DFT results

Crystal; Symmetry; Case; Method; Remark; Result
C40 TaSi2; P6422; -2.25% biaxial strain in the (11-20) plane; DFT (PBE); -; mean density of states in a window of roughly ±0.2 eV centred on E_F 0.308 states/eV per atom
HfTiN₂; C2/m, no. 12; +2.4% biaxial (001) strain at constant perpendicular cell length; r2SCAN meta-GGA; -; "mean density of states in a window of roughly ±0.2 eV centred on E_F 0.421 states/eV per atom; strain energy 23.75 meV atom⁻¹; avg. in-plane stress (+ = tension) 14.33 GPa"
HfGeN₂; P4/nmm, no. 129; -; DFT-LDA; -; mean density of states in a window of roughly ±0.2 eV centred on E_F 0.185 states/eV per atom
WMo3N4; C2/m; +2.4% biaxial strain in the (100) plane, other dimensions held; r2SCAN meta-GGA; -; "mean density of states in a window of roughly ±0.2 eV centred on E_F 0.411 states/eV per atom; strain energy 26.65 meV atom⁻¹; avg. in-plane stress (+ = tension) 17.02 GPa"
GeSe; F-43m; -; DFT (PBE); -; "mean density of states in a window of roughly ±0.2 eV centred on E_F 0.184 states/eV per atom; average electron speed at the Fermi level 3.532 10⁵ m/s"
TiNbCl₆; Fm3̄m, no. 225; external pressure of 1 GPa; DFT (PBEsol); -; mean density of states in a window of roughly ±0.2 eV centred on E_F 0.584 states/eV per atom
kappa-Fe₃AlC; -; -; DFT (PBE); -; "mean density of states in a window of roughly ±0.2 eV centred on E_F 0.999 states/eV per atom; DOS spin polarization near E_F -48.71 %; highest spin moment of any atom 1.011 μ_B"
Fe₂Ni₄GeSi; P4/mmm, no. 123; +1% equibiaxial strain in (001); DFT-LDA; -; "mean density of states in a window of roughly ±0.2 eV centred on E_F 1.243 states/eV per atom; DOS spin polarization near E_F -58.61 %; highest spin moment of any atom 2.135 μ_B; strain energy 1.591 meV atom⁻¹; avg. in-plane stress (+ = tension) 1.703 GPa"
MoTaTe₄; P6̄m2, no. 187; external pressure of 3 GPa; vdW-DF-C09; -; mean density of states in a window of roughly ±0.2 eV centred on E_F 0.558 states/eV per atom
Sc2Nb2AuCu; Cm; +1.5% biaxial strain in the (001) plane; DFT (PBEsol); doubtful: the average over energy may be far from the value at the Fermi level itself, and can even change the other way; mean density of states in a window of roughly ±0.2 eV centred on E_F 0.662 states/eV per atom
TiWO5; Amm2; -; LAK; -; mean density of states in a window of roughly ±0.2 eV centred on E_F 0.057 states/eV per atom
CdNiGe₂O₄; Cm, no. 8; at the lattice parameters of CdSnGe₂O₄; rev-vdW-DF2; -; "mean density of states in a window of roughly ±0.2 eV centred on E_F 0.213 states/eV per atom; DOS spin polarization near E_F 5.21 %; highest spin moment of any atom 1.371 μ_B"
TiN; -; -0.75% equibiaxial strain in (001); DFT (PBEsol); -; "mean density of states in a window of roughly ±0.2 eV centred on E_F 0.399 states/eV per atom; average electron speed at the Fermi level 7.350 10⁵ m/s; strain energy 2.273 meV atom⁻¹; avg. in-plane stress (+ = tension) -5.435 GPa"
AgAu₂Sn; Pmm2, no. 25; uniaxial strain ε = +1.2% along [010]; DFT (PBEsol); -; mean density of states in a window of roughly ±0.2 eV centred on E_F 0.290 states/eV per atom
HfN; F-43m; +2% biaxial strain in the (110) plane; DFT (PBEsol); -; "mean density of states in a window of roughly ±0.2 eV centred on E_F 0.329 states/eV per atom; average electron speed at the Fermi level 7.340 10⁵ m/s; strain energy 12.03 meV atom⁻¹; avg. in-plane stress (+ = tension) 6.920 GPa"
Ag₃Zn₃SnGe; Pm, no. 6; at the lattice parameters of Pd₃Zn₃SnGe; DFT (PBEsol); -; mean density of states in a window of roughly ±0.2 eV centred on E_F 0.305 states/eV per atom
Sn; Pm3̄m, no. 221; external pressure of 2 GPa; optB86b-vdW; -; "mean density of states in a window of roughly ±0.2 eV centred on E_F 0.555 states/eV per atom; average electron speed at the Fermi level 13.27 10⁵ m/s"
LaScNiO₄; I4mm, no. 107; -; DFT (PBEsol); -; "mean density of states in a window of roughly ±0.2 eV centred on E_F 0.259 states/eV per atom; DOS spin polarization near E_F -61.56 %; highest spin moment of any atom 0.323 μ_B"
TiNiAl2; Fm-3m; at 4.5 GPa; r2SCAN meta-GGA; -; "mean density of states in a window of roughly ±0.2 eV centred on E_F 0.651 states/eV per atom; average electron speed at the Fermi level 3.142 10⁵ m/s; DOS spin polarization near E_F 44.98 %"
Ta₂WCN₂; P3m1, no. 156; -; DFT (PBEsol); -; "mean density of states in a window of roughly ±0.2 eV centred on E_F 0.113 states/eV per atom; isotropically averaged Drude plasma energy 1.585 eV; ħω_p,ab 1.774 eV; Drude plasma frequency for light polarized along c 1.116 eV; product of resistivity and electron mean free path, averaged over directions 64.82 10⁻¹⁶ Ω m²; basal-plane ρλ 53.11 10⁻¹⁶ Ω m²"
Cu₂AuAl; F4̄3m, no. 216; at the lattice parameters of Cu₂AuSn; DFT (PBEsol); -; "mean density of states in a window of roughly ±0.2 eV centred on E_F 0.290 states/eV per atom; average electron speed at the Fermi level 11.82 10⁵ m/s"
TiNbMo₂N₄; Cm, no. 8; external pressure of 4.5 GPa; DFT (PBE); -; mean density of states in a window of roughly ±0.2 eV centred on E_F 0.460 states/eV per atom
TaNi₃; Fm3̄m, no. 225; -; DFT (PBEsol); -; "mean density of states in a window of roughly ±0.2 eV centred on E_F 1.112 states/eV per atom; average electron speed at the Fermi level 2.605 10⁵ m/s"
GeSiP₂; Cm, no. 8; -; SCAN; -; "mean density of states in a window of roughly ±0.2 eV centred on E_F 0.183 states/eV per atom; average electron speed at the Fermi level 13.52 10⁵ m/s"
CuZnO₂; P3m1, no. 156; -; RPBE; -; "mean density of states in a window of roughly ±0.2 eV centred on E_F 0.763 states/eV per atom; average electron speed at the Fermi level 1.904 10⁵ m/s"
Ta₆CN₂; P312, no. 149; -; DFT (PBEsol); -; mean density of states in a window of roughly ±0.2 eV centred on E_F 0.298 states/eV per atom
NiCuAl₂; Imm2, no. 44; -; r2SCAN meta-GGA; -; "mean density of states in a window of roughly ±0.2 eV centred on E_F 0.385 states/eV per atom; average electron speed at the Fermi level 6.655 10⁵ m/s"
Pt₃CoGeSi₃; Pm, no. 6; external pressure of 5 GPa; r2SCAN meta-GGA; -; mean density of states in a window of roughly ±0.2 eV centred on E_F 0.251 states/eV per atom
WP; I4₁md, no. 109; -; DFT (PBE); -; "mean density of states in a window of roughly ±0.2 eV centred on E_F 0.526 states/eV per atom; average electron speed at the Fermi level 4.815 10⁵ m/s"
CaMn₂P₂; P3̄m1, no. 164; -; WC; -; "mean density of states in a window of roughly ±0.2 eV centred on E_F 0.665 states/eV per atom; DOS spin polarization near E_F 13.79 %; highest spin moment of any atom 1.662 μ_B"
HfTiWSi6; P2; -; optB88-vdW; -; mean density of states in a window of roughly ±0.2 eV centred on E_F 0.253 states/eV per atom
Ti₂TaRu₃; P4/mmm, no. 123; -; WC; doubtful; mean density of states in a window of roughly ±0.2 eV centred on E_F 0.530 states/eV per atom